Calculated properties

tetragonal Ba₂CaWO₆ (I4/m), neutral Va(O) center (4-fold site), 30-atom supercell, elemental reference states | DFT-LDA | formation enthalpy 6.6 eV
Y2O2Te (I4/mmm), neutral Te vacancy, 25-atom cell, from the pure elements | DFT (r2SCAN) | formation enthalpy 3.9 eV
trigonal AlBN₂ (P3m1), neutral Va(Al) center, (0001) biaxial strain ε = -1%, 36-atom cell, relative to the pure elements | DFT (PBE) (remark: doubtful: it includes the strain energy of another functional's geometry) | formation enthalpy 7.0 eV
cubic MgGeFe₄O₈ (F-43m), neutral Va(Fe) center, 28-atom supercell, elemental reference states | WC (remark: doubtful: it includes the strain energy of another functional's geometry) | formation enthalpy 2.0 eV